First-principles data

At the GLLB-SC level, H2SeO3 [P1] (at p = 4 GPa) (remark: doubtful: the k-points may have missed a band edge, or a crossing of bands) shows a me* of 1.17 m₀. At the r2SCAN level, Cs3AuSe [P63/mmc] (on the lattice of Cs3AuS) shows a me* of 0.59 m₀. At the PBE level, BiInS2Te [Imm2] shows a me* of 0.91 m₀. At the GFN1-xTB (tight binding) level, titanium dioxide-II (ε_[001] = -0.5%, uniaxial) (remark: doubtful) shows a me* of 4.34 m₀. Experimentally, unstrained TiO2 (anatase, I41/amd) has an electron mass of 1 m_e (smallest effective mass, slightly oxygen-deficient). At the PBE+D3(BJ) level, Ga5P2As3 [R3m] (+1.5% uniaxial strain along [11-20]) shows a me* of 0.06 m₀. At the PBEsol level, SnGe4Si [C2] shows a me* of 0.07 m₀. According to PBE+D3(BJ), Hf3SSe5 [P3m1] (remark: doubtful: the gap is so narrow that the bands may be inverted) has a me* of 0.42 m₀. According to PW91, ordered Ba0.5Ca0.5SnO3 [P4/mmm] (lattice fixed to that of SrCaSn2O6) has a me* of 0.19 m₀. According to rev-vdW-DF2, ordered PbS0.5Se0.25Te0.25 [Pm] (+2.25% equibiaxial strain in (100)) (remark: doubtful: the gap is so narrow that the bands may be inverted) has a me* of 0.41 m₀. According to PBE, MgZn7O8 [R3m] (-0.5% biaxial strain in the (10-10) plane) has a me* of 0.16 m₀. According to LDA, Mg4Zn3O7 [R-3m] (+2.25% [0001] uniaxial strain, lateral dimensions fixed) has a me* of 0.27 m₀. According to r2SCAN, ordered PbS0.2Te0.8 [I4/mmm] has a me* of 0.22 m₀.